Relaxed structures from a DFT study of these cases:
- tricarbonyl(trimethylenemethane)ruthenium adsorbed on a full inhibitor layer of benzoic acid (bound by PhCOOH + OH* → C7H5O2* + H2O; 3.4 per nm²) on amorphous SiO2 with 4.1 OH per nm²
- the reaction [C7H5O2]* + Ru(tmm)(CO)3 → [C7H5O2]Ru(tmm)(CO)2* + CO (Ru(tmm)(CO)3 = tricarbonyl(trimethylenemethane)ruthenium) at a full inhibitor layer of benzoic acid (bound by PhCOOH + OH* → C7H5O2* + H2O; 3.4 per nm²) on amorphous SiO2 with 4.1 OH per nm²
- the reaction O-H* + Ru(tmm)(CO)3 → O-Ru(CO)3(tmm·H)* (Ru(tmm)(CO)3 = tricarbonyl(trimethylenemethane)ruthenium) at a full inhibitor layer of benzoic acid (bound by PhCOOH + OH* → C7H5O2* + H2O; 3.4 per nm²) on amorphous SiO2 with 4.1 OH per nm²
- tricarbonyl(trimethylenemethane)ruthenium adsorbed on a full inhibitor layer of benzoic acid (bound by PhCOOH + OH* → C7H5O2* + H2O; 3.4 per nm²), less one molecule per cell, on amorphous SiO2 with 4.1 OH per nm²
- the reaction [C7H5O2]* + Ru(tmm)(CO)3 → [C7H5O2]Ru(tmm)(CO)2* + CO (Ru(tmm)(CO)3 = tricarbonyl(trimethylenemethane)ruthenium) at a full inhibitor layer of benzoic acid (bound by PhCOOH + OH* → C7H5O2* + H2O; 3.4 per nm²), less one molecule per cell, on amorphous SiO2 with 4.1 OH per nm²
- the reaction O-H* + Ru(tmm)(CO)3 → O-Ru(CO)3(tmm·H)* (Ru(tmm)(CO)3 = tricarbonyl(trimethylenemethane)ruthenium) at a full inhibitor layer of benzoic acid (bound by PhCOOH + OH* → C7H5O2* + H2O; 3.4 per nm²), less one molecule per cell, on amorphous SiO2 with 4.1 OH per nm²

They can include metastable forms and reference structures, such as a clean host or a free molecule. Learned potentials proposed many of the starting structures, and made any amorphous part.

A slab (C28H28O64Si29), relaxed in r2SCAN+rVV10 with the first 34 atoms held:
149
Lattice="12.0481 0 0 -0.1842 12.0409 0 0 0 30" pbc="T T F"
H 6.495 8.504 6
H 1.397 2.37 6.221
H 5.891 4.253 6.189
H 11.44 11.547 6.236
O 0.269 11.591 6.618
O 0.771 2.226 6.933
O 8.161 3.645 7.092
H 10.633 4.226 7.212
Si 6.606 3.958 7.436
Si 6.571 8.685 7.449
Si 0.771 0.764 7.654
O 7.192 10.182 7.744
H 2.94 4.14 7.884
Si 9.444 3.98 8.027
O 5.941 2.668 8.148
O 7.549 7.546 8.092
O 5.076 8.57 8.086
O 2.237 0.405 8.21
O 6.488 5.182 8.481
O 9.145 0.083 8.704
O 11.695 0.874 8.784
O 9.067 5.368 8.81
O 3.884 10.753 8.875
O 9.703 2.679 8.951
Si 7.654 6.183 8.968
Si 7.948 10.878 9.001
Si 3.326 0.06 9.346
Si 10.2 1.178 9.301
Si 4.285 9.267 9.312
O 8.806 9.659 9.647
O 2.968 8.441 9.835
O 6.863 11.426 10.101
O 5.329 9.28 10.562
O 2.308 11.819 10.685
Si 3.011 4.298 9.331
O 2.989 5.891 9.485
O 4.467 1.166 9.658
Si 5.358 2.517 9.663
O 4.386 3.754 9.984
O 1.808 3.571 10.139
O 7.299 6.47 10.511
Si 2.843 7.028 10.594
O 6.526 2.606 10.797
O 10.355 1.113 10.901
Si 9.194 9.482 11.217
O 1.414 6.795 11.333
O 11.738 3.306 11.547
O 10.666 10.036 11.509
O 4.135 7.041 11.588
O 9.029 3.195 11.739
Si 1.311 3.32 11.663
O 9.01 7.971 11.731
Si 7.102 11.501 11.704
Si 10.45 2.4 11.893
Si 7.667 7.081 11.948
Si 4.977 8.4 11.925
Si 7.608 2.441 11.99
Si 2.018 0.291 12.14
O 7.974 0.865 12.06
O 8.158 10.354 12.109
O 1.953 1.922 12.219
O 0.338 11.807 12.394
O 6.417 7.96 12.525
O 1.749 4.57 12.626
O 5.857 11.34 12.721
Si 1.225 6.105 12.804
Si 11.412 10.611 12.822
O 4.009 9.263 12.886
O 8.008 5.921 13.001
O 2.787 11.634 13.249
O 10.704 1.861 13.379
O 11.766 6.063 13.437
O 0.203 9.346 13.373
O 7.101 2.772 13.493
O 1.966 7.22 13.744
O 10.346 11.275 13.881
Si 3.388 10.302 13.967
H 7.911 10.18 14.268
Si 1.161 8.498 14.376
Si 5.972 11.298 14.373
Si 10.315 0.749 14.466
Si 8.522 5.802 14.519
O 9.098 4.309 14.706
O 5.567 5.187 14.739
Si 7.403 1.902 14.832
O 9.704 6.883 14.831
O 6.272 0.763 14.929
O 8.815 1.111 14.939
Si 11.274 6.551 14.917
O 2.271 9.551 14.88
O 7.178 10.349 14.868
O 4.578 10.74 14.951
H 1.524 1.924 15.124
O 0.119 7.815 15.428
H 3.915 2.401 15.507
C 6.012 6.046 15.459
H 9.433 4.022 15.574
O 7.35 6.279 15.572
O 11.398 1.007 15.662
O 1.424 4.754 15.653
C 2.055 1.42 15.922
H 3.423 5.822 15.884
C 3.396 1.696 16.148
O 11.386 5.413 16.12
O 7.093 2.821 16.172
C 5.207 6.925 16.331
C 12.03 0.116 16.474
C 0.517 4.84 16.453
C 3.845 6.64 16.453
C 1.39 0.49 16.725
H 6.82 8.221 16.913
O 11.295 11.182 16.916
C 5.771 7.989 17.036
C 4.064 1.074 17.196
C 7.863 3.229 17.189
O 9.079 3.182 17.164
H 5.256 4.024 17.245
C 3.058 7.4 17.303
H 5.111 1.292 17.369
H 2.001 7.182 17.406
H 2.593 3.688 17.599
C 1.886 11.894 17.765
C 0.584 4.377 17.853
C 4.972 8.754 17.873
C 3.398 0.16 18.009
C 3.621 8.455 18.015
C 5.767 4.179 18.187
C 1.774 3.799 18.297
C 7.099 3.788 18.322
H 10.642 4.983 18.383
H 5.404 9.591 18.408
H 1.351 11.168 18.365
C 11.563 4.54 18.735
H 3 9.054 18.67
H 3.741 11.718 18.824
H 4.108 5.156 19.128
C 5.124 4.804 19.247
C 7.771 3.992 19.529
C 1.892 3.371 19.609
H 8.804 3.676 19.606
H 2.816 2.915 19.944
C 11.692 4.123 20.052
C 0.827 3.537 20.489
C 5.791 4.994 20.451
C 7.112 4.578 20.596
H 10.869 4.258 20.744
H 5.278 5.473 21.277
H 0.922 3.211 21.518
H 7.628 4.725 21.537

A slab (C35H34O67RuSi29), relaxed in r2SCAN+rVV10 with the first 34 atoms held:
166
Lattice="12.0481 0 0 -0.1842 12.0409 0 0 0 30" pbc="T T F"
H 6.495 8.504 6
H 1.397 2.37 6.221
H 5.891 4.253 6.189
H 11.44 11.547 6.236
O 0.269 11.591 6.618
O 0.771 2.226 6.933
O 8.161 3.645 7.092
H 10.633 4.226 7.212
Si 6.606 3.958 7.436
Si 6.571 8.685 7.449
Si 0.771 0.764 7.654
O 7.192 10.182 7.744
H 2.94 4.14 7.884
Si 9.444 3.98 8.027
O 5.941 2.668 8.148
O 7.549 7.546 8.092
O 5.076 8.57 8.086
O 2.237 0.405 8.21
O 6.488 5.182 8.481
O 9.145 0.083 8.704
O 11.695 0.874 8.784
O 9.067 5.368 8.81
O 3.884 10.753 8.875
O 9.703 2.679 8.951
Si 7.654 6.183 8.968
Si 7.948 10.878 9.001
Si 3.326 0.06 9.346
Si 10.2 1.178 9.301
Si 4.285 9.267 9.312
O 8.806 9.659 9.647
O 2.968 8.441 9.835
O 6.863 11.426 10.101
O 5.329 9.28 10.562
O 2.308 11.819 10.685
Si 3.008 4.295 9.33
O 2.984 5.889 9.477
O 4.467 1.167 9.658
Si 5.358 2.518 9.665
O 4.384 3.755 9.984
O 1.807 3.562 10.136
O 7.305 6.458 10.517
Si 2.839 7.025 10.587
O 6.522 2.613 10.804
O 10.351 1.115 10.902
Si 9.188 9.482 11.222
O 1.41 6.787 11.323
O 11.736 3.305 11.55
O 10.663 10.02 11.53
O 4.132 7.035 11.581
O 9.025 3.201 11.743
Si 1.309 3.314 11.661
O 8.998 7.971 11.735
Si 7.101 11.507 11.7
Si 10.445 2.402 11.895
Si 4.969 8.398 11.919
Si 7.603 2.449 12
Si 7.658 7.08 11.956
Si 2.006 0.283 12.138
O 7.964 0.872 12.065
O 8.158 10.364 12.106
O 1.942 1.913 12.22
O 0.331 11.79 12.39
O 6.404 7.959 12.524
O 1.764 4.562 12.617
O 5.837 11.341 12.691
Si 1.236 6.096 12.796
Si 11.404 10.602 12.844
O 3.992 9.26 12.872
O 7.984 5.939 13.038
O 2.771 11.629 13.254
O 10.687 1.873 13.386
O 11.786 6.038 13.441
O 0.188 9.339 13.414
O 7.105 2.785 13.506
O 1.98 7.215 13.727
O 10.343 11.288 13.893
Si 3.376 10.294 13.958
H 7.973 10.308 14.337
Si 5.952 11.31 14.339
Si 1.169 8.477 14.384
Si 10.301 0.762 14.476
Si 8.482 5.887 14.569
Si 7.384 1.894 14.84
O 9.739 6.886 14.82
O 7.15 10.352 14.834
O 6.229 0.774 14.887
O 8.782 1.074 14.92
O 8.932 4.372 14.86
Si 11.297 6.521 14.923
O 2.28 9.532 14.885
O 4.574 10.734 14.93
O 5.725 5.097 15.123
H 1.543 1.739 15.221
O 0.163 7.764 15.448
H 3.972 1.956 15.605
O 7.348 6.576 15.566
O 11.382 1.041 15.657
H 9.32 4.097 15.708
O 1.453 4.751 15.733
C 6.076 6.125 15.654
C 1.992 1.3 16.102
O 11.38 5.364 16.109
O 7.085 2.728 16.226
O 9.817 9.447 16.219
C 3.355 1.432 16.325
H 3.638 5.513 16.356
C 0.509 4.806 16.489
C 5.181 6.995 16.45
H 6.447 8.752 16.463
C 3.908 6.493 16.727
C 11.785 0.449 16.811
C 5.516 8.298 16.849
C 8.944 9.261 16.942
C 1.194 0.619 17.025
O 9.081 3.041 17.211
C 7.865 3.038 17.267
H 5.297 3.893 17.39
C 2.992 7.26 17.43
C 3.929 0.887 17.469
C 4.562 9.082 17.495
O 10.845 11.916 17.55
H 4.996 0.983 17.636
H 2.007 6.862 17.643
H 2.543 3.65 17.729
H 4.779 10.116 17.719
C 3.317 8.556 17.813
C 0.516 4.328 17.886
C 1.771 0.076 18.174
Ru 7.608 9.017 18.246
H 10.542 4.903 18.326
H 2.584 9.177 18.315
C 7.245 10.863 18.302
C 3.133 0.213 18.394
C 1.69 3.758 18.386
C 5.791 3.909 18.354
O 7.085 12.004 18.369
C 7.105 3.45 18.46
H 7.319 6.202 18.611
H 9.116 6.621 18.593
C 11.452 4.474 18.718
C 8.104 6.909 18.85
H 0.947 11.6 18.88
H 3.4 11.834 19.287
H 4.158 4.837 19.39
C 5.157 4.43 19.474
H 8.777 3.098 19.741
C 1.743 3.321 19.701
C 7.761 3.47 19.691
H 9.921 8.64 19.701
H 5.745 7.625 19.935
C 7.903 7.831 19.917
C 8.894 8.886 19.947
C 11.516 4.049 20.036
H 2.651 2.869 20.079
C 6.576 8.291 20.141
C 0.631 3.466 20.526
O 1.289 7.062 20.459
H 10.658 4.178 20.684
C 5.811 4.449 20.701
C 2.254 6.531 20.698
H 8.769 9.694 20.659
C 7.108 3.953 20.812
H 6.407 9.066 20.878
H 0.674 3.128 21.555
H 5.31 4.862 21.568
H 7.611 3.963 21.772

A slab (C34H34O66RuSi29), relaxed in r2SCAN+rVV10 with the first 34 atoms held:
164
Lattice="12.0481 0 0 -0.1842 12.0409 0 0 0 30" pbc="T T F"
H 6.495 8.504 6
H 1.397 2.37 6.221
H 5.891 4.253 6.189
H 11.44 11.547 6.236
O 0.269 11.591 6.618
O 0.771 2.226 6.933
O 8.161 3.645 7.092
H 10.633 4.226 7.212
Si 6.606 3.958 7.436
Si 6.571 8.685 7.449
Si 0.771 0.764 7.654
O 7.192 10.182 7.744
H 2.94 4.14 7.884
Si 9.444 3.98 8.027
O 5.941 2.668 8.148
O 7.549 7.546 8.092
O 5.076 8.57 8.086
O 2.237 0.405 8.21
O 6.488 5.182 8.481
O 9.145 0.083 8.704
O 11.695 0.874 8.784
O 9.067 5.368 8.81
O 3.884 10.753 8.875
O 9.703 2.679 8.951
Si 7.654 6.183 8.968
Si 7.948 10.878 9.001
Si 3.326 0.06 9.346
Si 10.2 1.178 9.301
Si 4.285 9.267 9.312
O 8.806 9.659 9.647
O 2.968 8.441 9.835
O 6.863 11.426 10.101
O 5.329 9.28 10.562
O 2.308 11.819 10.685
Si 3.008 4.295 9.33
O 2.983 5.889 9.477
O 4.467 1.167 9.658
Si 5.358 2.518 9.665
O 4.384 3.755 9.983
O 1.806 3.562 10.136
O 7.303 6.459 10.517
Si 2.839 7.025 10.587
O 6.521 2.613 10.806
O 10.35 1.115 10.902
Si 9.187 9.481 11.223
O 1.411 6.788 11.324
O 11.735 3.305 11.549
O 10.662 10.018 11.53
O 4.133 7.035 11.581
O 9.024 3.201 11.743
Si 1.308 3.314 11.661
O 8.996 7.97 11.735
Si 7.1 11.507 11.7
Si 10.444 2.401 11.895
Si 4.968 8.399 11.92
Si 7.602 2.449 12.002
Si 7.656 7.079 11.956
Si 2.004 0.283 12.137
O 7.963 0.871 12.066
O 8.157 10.364 12.106
O 1.941 1.914 12.22
O 0.328 11.791 12.385
O 6.403 7.96 12.525
O 1.762 4.562 12.617
O 5.835 11.343 12.69
Si 1.235 6.096 12.797
Si 11.405 10.602 12.842
O 3.99 9.26 12.872
O 7.98 5.936 13.036
O 2.767 11.628 13.254
O 10.686 1.872 13.386
O 11.782 6.041 13.436
O 0.192 9.34 13.412
O 7.106 2.784 13.509
O 1.978 7.214 13.73
O 10.344 11.287 13.892
Si 3.374 10.293 13.958
H 7.969 10.302 14.332
Si 5.951 11.311 14.337
Si 1.167 8.477 14.385
Si 10.303 0.76 14.476
Si 8.476 5.886 14.567
Si 7.387 1.893 14.843
O 9.734 6.884 14.819
O 7.147 10.349 14.831
O 6.233 0.773 14.889
O 8.784 1.071 14.92
O 8.924 4.37 14.861
Si 11.293 6.521 14.92
O 2.279 9.531 14.888
O 4.571 10.737 14.93
O 5.714 5.09 15.125
H 1.546 1.736 15.199
O 0.157 7.765 15.446
H 3.973 1.977 15.577
O 7.338 6.571 15.562
O 11.387 1.04 15.654
H 9.335 4.106 15.701
O 1.45 4.747 15.717
C 6.066 6.117 15.655
C 2.001 1.303 16.08
O 11.378 5.36 16.101
O 7.091 2.724 16.232
O 9.784 9.449 16.204
C 3.363 1.448 16.299
H 3.642 5.49 16.414
H 6.432 8.747 16.433
C 0.509 4.8 16.477
C 5.176 6.985 16.459
C 11.803 0.434 16.797
C 3.914 6.476 16.77
C 5.509 8.295 16.834
C 8.916 9.268 16.934
C 1.211 0.616 17.005
O 9.094 3.023 17.21
C 7.88 3.028 17.27
C 3.944 0.911 17.443
H 5.315 3.899 17.415
C 3.008 7.243 17.487
C 4.564 9.08 17.49
O 10.874 11.882 17.53
H 5.01 1.016 17.607
H 2.542 3.632 17.706
H 2.034 6.838 17.736
H 4.777 10.119 17.692
C 3.33 8.548 17.843
C 0.522 4.326 17.874
C 1.795 0.082 18.155
H 10.553 4.912 18.323
Ru 7.597 9.02 18.254
C 7.229 10.866 18.324
C 3.157 0.232 18.372
C 1.696 3.754 18.37
C 5.816 3.907 18.376
H 2.604 9.17 18.354
O 7.079 12.008 18.398
C 7.128 3.442 18.469
H 7.33 6.2 18.601
H 9.122 6.637 18.563
C 11.465 4.486 18.713
C 8.111 6.913 18.836
H 0.978 11.602 18.864
H 3.428 11.861 19.266
H 4.191 4.83 19.426
C 5.191 4.422 19.504
H 8.809 3.075 19.736
C 1.759 3.334 19.688
C 7.794 3.451 19.695
H 9.927 8.653 19.681
H 5.76 7.611 19.941
C 7.917 7.825 19.913
C 8.9 8.887 19.94
C 11.541 4.081 20.037
H 2.666 2.875 20.062
C 6.59 8.277 20.153
C 0.659 3.501 20.524
H 10.689 4.224 20.691
C 5.855 4.428 20.726
H 8.775 9.691 20.656
C 7.15 3.928 20.825
H 6.421 9.043 20.9
H 0.712 3.178 21.557
H 5.364 4.832 21.604
H 7.659 3.927 21.781

A slab (C28H28O64Si29), relaxed in r2SCAN+rVV10 with the first 34 atoms held:
149
Lattice="12.0481 0 0 -0.1842 12.0409 0 0 0 30" pbc="T T F"
H 6.495 8.504 6
H 1.397 2.37 6.221
H 5.891 4.253 6.189
H 11.44 11.547 6.236
O 0.269 11.591 6.618
O 0.771 2.226 6.933
O 8.161 3.645 7.092
H 10.633 4.226 7.212
Si 6.606 3.958 7.436
Si 6.571 8.685 7.449
Si 0.771 0.764 7.654
O 7.192 10.182 7.744
H 2.94 4.14 7.884
Si 9.444 3.98 8.027
O 5.941 2.668 8.148
O 7.549 7.546 8.092
O 5.076 8.57 8.086
O 2.237 0.405 8.21
O 6.488 5.182 8.481
O 9.145 0.083 8.704
O 11.695 0.874 8.784
O 9.067 5.368 8.81
O 3.884 10.753 8.875
O 9.703 2.679 8.951
Si 7.654 6.183 8.968
Si 7.948 10.878 9.001
Si 3.326 0.06 9.346
Si 10.2 1.178 9.301
Si 4.285 9.267 9.312
O 8.806 9.659 9.647
O 2.968 8.441 9.835
O 6.863 11.426 10.101
O 5.329 9.28 10.562
O 2.308 11.819 10.685
Si 3.011 4.298 9.331
O 2.988 5.891 9.484
O 4.467 1.166 9.659
Si 5.358 2.517 9.663
O 4.386 3.754 9.984
O 1.809 3.57 10.14
O 7.3 6.47 10.511
Si 2.843 7.027 10.594
O 6.526 2.606 10.796
O 10.354 1.112 10.901
Si 9.194 9.482 11.217
O 1.414 6.794 11.331
O 11.738 3.305 11.548
O 10.667 10.036 11.508
O 4.136 7.04 11.587
O 9.029 3.194 11.739
Si 1.311 3.32 11.664
O 9.01 7.97 11.731
Si 7.102 11.5 11.705
Si 10.45 2.399 11.894
Si 7.667 7.081 11.949
Si 4.977 8.4 11.925
Si 7.608 2.441 11.99
Si 2.017 0.29 12.14
O 7.973 0.864 12.061
O 8.159 10.354 12.108
O 1.953 1.922 12.22
O 0.337 11.808 12.393
O 6.417 7.96 12.525
O 1.749 4.569 12.626
O 5.858 11.336 12.721
Si 1.225 6.104 12.803
Si 11.411 10.611 12.822
O 4.007 9.261 12.885
O 8.007 5.921 13.002
O 2.786 11.633 13.249
O 10.704 1.859 13.379
O 11.768 6.061 13.438
O 0.202 9.347 13.373
O 7.1 2.772 13.493
O 1.965 7.219 13.743
O 10.344 11.275 13.881
Si 3.388 10.301 13.966
H 7.919 10.188 14.281
Si 1.16 8.498 14.375
Si 5.972 11.295 14.374
Si 10.312 0.748 14.466
Si 8.525 5.793 14.518
O 9.108 4.302 14.696
O 5.559 5.182 14.742
Si 7.399 1.902 14.833
O 9.705 6.877 14.834
O 6.27 0.762 14.928
O 8.812 1.113 14.94
Si 11.276 6.549 14.918
O 2.27 9.551 14.88
O 7.177 10.348 14.872
O 4.578 10.737 14.95
H 1.531 1.882 15.115
O 0.117 7.816 15.427
H 3.927 2.337 15.499
C 6.012 6.035 15.463
H 9.429 4.012 15.569
O 7.353 6.255 15.579
O 11.392 1.004 15.666
O 1.437 4.746 15.683
C 2.054 1.384 15.923
H 3.419 5.841 15.884
C 3.397 1.649 16.149
O 11.393 5.412 16.119
O 7.083 2.822 16.169
C 5.215 6.923 16.333
C 12.014 0.11 16.482
C 0.519 4.835 16.468
C 3.849 6.657 16.451
C 1.376 0.474 16.737
H 6.844 8.197 16.921
O 11.271 11.18 16.923
C 5.79 7.981 17.039
C 4.054 1.035 17.21
O 9.061 3.22 17.161
C 7.845 3.264 17.179
H 5.195 3.932 17.247
C 3.068 7.429 17.294
H 5.103 1.242 17.382
H 2.008 7.225 17.394
H 2.534 3.585 17.626
C 1.86 11.886 17.789
C 0.557 4.366 17.866
C 4.998 8.76 17.869
C 3.375 0.142 18.034
C 3.643 8.48 18.005
C 5.718 4.164 18.166
C 1.716 3.732 18.318
C 7.073 3.852 18.29
H 10.644 5.068 18.384
H 5.439 9.593 18.403
H 1.314 11.176 18.398
C 11.539 4.577 18.742
H 3.025 9.09 18.653
H 3.709 11.708 18.859
H 4.026 5.093 19.097
C 5.065 4.81 19.207
H 8.808 3.909 19.536
C 7.758 4.166 19.467
C 1.802 3.293 19.629
H 2.7 2.791 19.969
C 11.637 4.149 20.058
C 5.749 5.117 20.377
C 0.738 3.502 20.5
C 7.095 4.785 20.511
H 10.817 4.322 20.745
H 5.232 5.623 21.183
H 7.624 5.024 21.426
H 0.805 3.162 21.527

A slab (C35H34O67RuSi29), relaxed in r2SCAN+rVV10 with the first 34 atoms held:
166
Lattice="12.0481 0 0 -0.1842 12.0409 0 0 0 30" pbc="T T F"
H 6.495 8.504 6
H 1.397 2.37 6.221
H 5.891 4.253 6.189
H 11.44 11.547 6.236
O 0.269 11.591 6.618
O 0.771 2.226 6.933
O 8.161 3.645 7.092
H 10.633 4.226 7.212
Si 6.606 3.958 7.436
Si 6.571 8.685 7.449
Si 0.771 0.764 7.654
O 7.192 10.182 7.744
H 2.94 4.14 7.884
Si 9.444 3.98 8.027
O 5.941 2.668 8.148
O 7.549 7.546 8.092
O 5.076 8.57 8.086
O 2.237 0.405 8.21
O 6.488 5.182 8.481
O 9.145 0.083 8.704
O 11.695 0.874 8.784
O 9.067 5.368 8.81
O 3.884 10.753 8.875
O 9.703 2.679 8.951
Si 7.654 6.183 8.968
Si 7.948 10.878 9.001
Si 3.326 0.06 9.346
Si 10.2 1.178 9.301
Si 4.285 9.267 9.312
O 8.806 9.659 9.647
O 2.968 8.441 9.835
O 6.863 11.426 10.101
O 5.329 9.28 10.562
O 2.308 11.819 10.685
Si 3.01 4.298 9.333
O 2.982 5.891 9.492
O 4.466 1.167 9.657
Si 5.359 2.516 9.666
O 4.388 3.756 9.983
O 1.809 3.567 10.141
O 7.294 6.471 10.509
Si 2.839 7.03 10.599
O 6.52 2.596 10.81
O 10.356 1.115 10.899
Si 9.188 9.477 11.218
O 1.412 6.804 11.343
O 11.734 3.312 11.544
O 10.658 10.034 11.514
O 4.134 7.043 11.591
O 9.023 3.198 11.732
Si 1.307 3.323 11.665
O 9.006 7.965 11.731
Si 7.102 11.504 11.703
Si 10.445 2.407 11.884
Si 7.662 7.076 11.949
Si 4.975 8.402 11.926
Si 7.61 2.433 11.998
Si 2.012 0.293 12.137
O 7.99 0.859 12.056
O 8.145 10.343 12.109
O 1.947 1.924 12.221
O 0.329 11.813 12.378
O 6.416 7.962 12.526
O 1.743 4.574 12.624
O 5.853 11.36 12.719
Si 1.219 6.107 12.813
Si 11.42 10.607 12.818
O 4.008 9.271 12.884
O 7.997 5.911 12.996
O 2.773 11.636 13.253
O 10.689 1.861 13.368
O 11.762 6.071 13.445
O 0.227 9.351 13.356
O 7.12 2.745 13.51
O 1.965 7.212 13.759
O 10.362 11.266 13.893
Si 3.384 10.305 13.967
H 7.813 10.075 14.139
Si 1.164 8.498 14.379
Si 5.973 11.304 14.37
Si 10.32 0.747 14.452
Si 8.507 5.802 14.519
O 9.096 4.315 14.711
O 5.605 5.053 14.785
O 9.686 6.894 14.815
O 7.201 10.36 14.827
Si 7.421 1.893 14.862
Si 11.258 6.567 14.921
O 2.274 9.552 14.885
O 4.576 10.753 14.944
O 6.29 0.752 14.963
O 8.836 1.097 14.97
H 1.628 1.751 15.231
O 0.095 7.845 15.419
C 5.996 5.974 15.458
O 11.47 1.025 15.597
H 9.419 4.032 15.587
O 7.325 6.283 15.557
H 4.032 2.011 15.7
O 1.36 4.662 15.673
H 3.435 5.591 15.998
C 2.069 1.247 16.08
O 11.364 5.451 16.136
O 7.115 2.801 16.2
C 5.145 6.858 16.275
C 3.417 1.404 16.354
C 0.469 4.821 16.478
C 3.813 6.488 16.472
H 8.948 9.258 16.474
C 11.909 0.229 16.579
H 6.672 8.315 16.682
C 1.274 0.443 16.908
C 5.645 8.024 16.854
O 10.964 11.453 17.076
O 9.099 3.228 17.166
C 7.882 3.259 17.203
H 5.213 3.825 17.303
C 2.998 7.265 17.279
C 3.977 0.78 17.465
H 1.97 6.977 17.464
C 9.074 8.866 17.477
H 8.054 11.349 17.48
H 2.438 3.497 17.634
H 9.308 7.811 17.555
C 4.814 8.814 17.634
H 5.035 0.901 17.672
C 0.508 4.386 17.885
C 3.498 8.428 17.861
C 1.657 11.856 18.021
H 5.2 9.734 18.059
C 5.742 4.101 18.207
C 1.637 3.696 18.332
C 7.111 3.846 18.312
C 3.003 12.037 18.3
H 10.654 5.222 18.422
H 2.847 9.033 18.481
C 8.187 10.903 18.461
C 8.393 9.498 18.558
H 1.034 11.24 18.656
C 11.519 4.678 18.774
Ru 10.325 10.205 18.77
C 11.724 8.986 19.012
H 4.03 4.981 19.149
C 5.083 4.747 19.243
O 0.438 8.145 19.231
H 3.443 11.558 19.168
H 7.766 11.433 19.308
H 8.865 3.997 19.525
C 7.807 4.217 19.466
C 1.714 3.269 19.648
C 8.856 9.066 19.858
H 2.584 2.721 19.986
H 9.101 8.018 19.993
C 11.61 4.264 20.093
C 10.824 11.379 20.159
C 5.778 5.116 20.389
C 0.673 3.55 20.528
C 7.139 4.844 20.504
H 8.466 9.565 20.738
H 10.815 4.499 20.791
O 5.241 9.903 20.867
O 11.25 -0.001 21.073
C 5.461 8.819 21.079
H 5.26 5.629 21.189
H 7.675 5.13 21.4
H 0.729 3.212 21.556
